Calculated properties

tetragonal Cr2FeRuN (P4/mmm); DFT-PBE (remark: without LO-TO splitting); highest-frequency Γ mode without LO–TO splitting 684 cm-1
trigonal Au4AgPdSn6 (P3m1); PET-OMat-S (machine-learned potential) (remark: without LO-TO splitting); highest-frequency Γ mode without LO–TO splitting 181 cm-1
tetragonal ordered Ge0.1Si0.9 (I-4); Tersoff (force field) (remark: without LO-TO splitting); highest-frequency Γ mode without LO–TO splitting 532 cm-1
HfTi3Se8 (P-43m); PET-OMAD-S (machine-learned potential) (remark: without LO-TO splitting); highest-frequency Γ mode without LO–TO splitting 246 cm-1
rhombohedral ordered Hg0.5Zn0.5Te (R3m), under biaxial strain of +3% in the (0001) plane, other dimensions fixed; Stillinger-Weber (force field) (remark: without LO-TO splitting); highest-frequency Γ mode without LO–TO splitting 250 cm-1
tetragonal ordered Hf0.5Ti0.5N (P4/mmm), P = 4 GPa; PET-OMat-S (machine-learned potential) (remark: without LO-TO splitting); highest-frequency Γ mode without LO–TO splitting 547 cm-1
NaCuS (P4/nmm); DFT (r2SCAN) (remark: without LO-TO splitting); highest-frequency Γ mode without LO–TO splitting 268 cm-1
VNbC2 (P-6m2), -3% biaxial strain in the (0001) plane; DFT-PBEsol (remark: without LO-TO splitting); highest-frequency Γ mode without LO–TO splitting 712 cm-1
trigonal ZrGeSi2O8 (P3m1); rigid-ion Morse (force field) (remark: without LO-TO splitting); highest-frequency Γ mode without LO–TO splitting 1161 cm-1
tetragonal RuNbN2 (P4/mmm), P = 9 GPa; PET-MAD-S 1.6 (machine-learned potential) (remark: without LO-TO splitting); highest-frequency Γ mode without LO–TO splitting 450 cm-1
tetragonal LaLuAl2O6 (I-42m), P = 1.5 GPa; SevenNet-0 (machine-learned potential) (remark: without LO-TO splitting); highest-frequency Γ mode without LO–TO splitting 747 cm-1
hexagonal KY3S3TeSe (P-6); SevenNet-0 (machine-learned potential) (remark: without LO-TO splitting); highest-frequency Γ mode without LO–TO splitting 285 cm-1
α-HfNBr, P = 4 GPa; PBE+D3(BJ) (remark: without LO-TO splitting); highest-frequency Γ mode without LO–TO splitting 704 cm-1
CuPt-ordered InP0.5As0.5 (R3m); PET-OMAD-S (machine-learned potential) (remark: without LO-TO splitting); highest-frequency Γ mode without LO–TO splitting 305 cm-1
orthorhombic ordered Ga0.25Al0.75As (Amm2); DFT-PBE (remark: without LO-TO splitting); highest-frequency Γ mode without LO–TO splitting 371 cm-1
Hf3Si3N8 (R-3m); PET-OMat-S+D3(BJ) (machine-learned potential) (remark: without LO-TO splitting); highest-frequency Γ mode without LO–TO splitting 898 cm-1
BaZrSn2O7 (Imma); rigid-ion Morse (force field) (remark: without LO-TO splitting); highest-frequency Γ mode without LO–TO splitting 1100 cm-1
orthorhombic HfZrMo2O8 (Pmmm); PET-OMat-S (machine-learned potential) (remark: without LO-TO splitting); highest-frequency Γ mode without LO–TO splitting 662 cm-1
rhombohedral PbGeSSe (R3m), cell parameters taken from PbSnSSe; DFT-PBEsol (remark: without LO-TO splitting); highest-frequency Γ mode without LO–TO splitting 189 cm-1
orthorhombic TiIrCoNi (Pmmm); SevenNet-l3i5 (machine-learned potential) (remark: without LO-TO splitting); highest-frequency Γ mode without LO–TO splitting 241 cm-1
tetragonal ordered Mg0.25Zn0.75O (P-4m2), uniaxially strained by +4.5% along [110]; rigid-ion Morse (force field) (remark: without LO-TO splitting); highest-frequency Γ mode without LO–TO splitting 661 cm-1
In3AsSb2 (Imm2), at 4 GPa; vdW-DF-C09 (remark: without LO-TO splitting); highest-frequency Γ mode without LO–TO splitting 234 cm-1
WS2, two-dimensional crystal, isotropic in-plane strain of -1%; GFN1-xTB (tight binding) (remark: without LO-TO splitting); highest-frequency Γ mode without LO–TO splitting 456 cm-1
Cs2ZrI6 (Fm-3m), +0.8% biaxial strain in the (001) plane; DFT-PBEsol (remark: without LO-TO splitting); highest-frequency Γ mode without LO–TO splitting 182 cm-1